Ca2OPo in P4/nmm, tetragonal by DFT (r2SCAN) → electron band mass 0.34 m_e